Simulation summary

According to transition-state theory on r²SCAN+rVV10, the reaction Hacac → acac* + H* (by O-H scission; Hacac = acetylacetone (enol)) on amorphous MoO<sub>3</sub> slab with a surface OH density of 4.1 per nm², modeling the native oxide on molybdenum (10 Pa gas pressure, 1.46 nm² cell) (remark: this method missed its lab check on sticking probabilities; a structure isn't fully relaxed; one patch of a glass that a learned potential made; the product can fall back, so it assumes a further step that takes 1 s; the product is barely a minimum; with estimated vibrations) has a log10(r<sub>net</sub> / s⁻¹) per site at 150 °C, competing reactions neglected of -8.1, a log10(r<sub>net</sub> / s⁻¹) per site at 250 °C, competing reactions neglected of -9.3, a log10(r<sub>net</sub> / s⁻¹) per site at 350 °C, competing reactions neglected of -10.2 and a log10(r<sub>net</sub> / s⁻¹) per site at 450 °C, competing reactions neglected of -10.7.
At the transition-state theory on optB88-vdW//r²SCAN+rVV10 level, the reaction [C4H9S]* + HfCl4 → Cl* + [C4H9S]HfCl3 at a full inhibitor layer of butanethiol (bound by BuSH → C4H9S* + ½ H2; 5.6 per nm²), less one molecule per cell, on clean TiN(100) surface (10 Pa gas pressure, 1.78 nm² cell) (remark: not checked against measurements; from a constrained structure, not a true saddle; in the adsorbed product the ligand only bridges to the surface; other bonds change too; the constraint may raise the top; the products lie above the transition state; the reference layer relaxed to a lower form; the separated products may be too high; with estimated vibrations) shows a log10(r<sub>net</sub> / s⁻¹) per site at 150 °C, competing reactions neglected of -8.6, a log10(r<sub>net</sub> / s⁻¹) per site at 250 °C, competing reactions neglected of -7.1 and a log10(r<sub>net</sub> / s⁻¹) per site at 350 °C, competing reactions neglected of -6.1.